DFT results

Ba2BiInO6 [R-3]
functional: DFT (r2SCAN)
theoretical least direct gap: 0.77 eV

Ca3Pb2Bi2O12 [P1]
functional: hybrid DFT (HSE06)
theoretical least direct gap: 1.61 eV

CsSb4O6Cl [P6/mmm]
functional: HSE06+D3
theoretical least direct gap: 4.00 eV
density: 4.63 g/cm³
energy above competing phases: 81 meV/atom

KCu3S2 [C2/m]
functional: DFT (r2SCAN)
theoretical least direct gap: 1.02 eV

YAgTe2 [P3m1]
functional: hybrid DFT (HSE06)
theoretical least direct gap: 2.41 eV

RbAcMo2O8 [I-4]
functional: hybrid DFT (HSE06)
theoretical least direct gap: 5.17 eV

Be4Te3Se [Pmn21]
functional: hybrid DFT (HSE06)
theoretical least direct gap: 3.07 eV
density: 4.94 g/cm³
energy above competing phases: 24 meV/atom

ThPBr [Pmmn]
functional: r2SCAN+D4
theoretical least direct gap: 1.47 eV

lithium aluminum disulfide (LiAlS2) [P3m1]
functional: hybrid DFT (HSE06)
theoretical least direct gap: 2.68 eV

SrCu2GeSe4 [Ama2]
functional: hybrid DFT (HSE06)
theoretical least direct gap: 1.86 eV

HgSO4 [I41/amd]
functional: r2SCAN+rVV10
theoretical least direct gap: 2.47 eV

SrSnF4 [P4/nmm]
functional: r2SCAN+rVV10
theoretical least direct gap: 3.96 eV